r²SCAN run on ZrV2H3 (space group C2) finished: theoretical density = 5.79 g/cm³, energy above the lowest-energy combination of other phases = 49 meV per atom, E_coh = 4.04 eV per atom, DOS at the Fermi level = 0.38 per eV per atom
r2SCAN, of the electrons alone, at long wavelengths run on antiperovskite K3OBr finished: Δn = 0.000, real part of the refractive index = 1.647
HSE06 run on MgZnSn2O6 (space group R3) finished: calculated E_gap = 3.65 eV
r2SCAN+rVV10 run on cesium metaborate (space group R-3c) finished: magnetic moment per atom = 0.00 μB per atom
r2SCAN+D3 run on CaAlSiH (space group P-3m1) finished: mean atomic volume = 17.3 Å³/atom
r²SCAN run on Pd2PbBi2 (space group I4/mmm) finished: magnetic moment per atom = 0.00 μB per atom
r2SCAN+rVV10 run on RaGa2H (space group P3m1) finished: magnetic moment per atom = 0.00 μB per atom
r²SCAN run on TaIn3 (space group I4/mmm) finished: magnetic moment per atom = 0.00 μB per atom
HSE06 run on lithium metathiogermanate (space group C2/m) finished: calculated E_gap = 1.91 eV
HSE06 run on NaCaTaS4 (space group Pnma) finished: calculated E_gap = 3.58 eV
r2SCAN+rVV10 run on Rb2(NO2)I (space group Cm) finished: theoretical density = 3.22 g/cm³, energy above the lowest-energy combination of other phases = 22 meV per atom, E_coh = 3.51 eV per atom
r²SCAN run on NaHf2N3 (space group I4/mmm) finished: DOS effective mass of electrons mde = 0.955 m_0, smallest principal value of the conduction-band effective mass tensor = 0.252 m_0, electron effective mass in the heaviest direction = 25.259 m_0, vertical energy gap from the conduction band edge to the next band up = 0.13 eV, valence-band DOS effective mass = 1.33 m_0, hole effective mass in the lightest direction = 0.542 m_0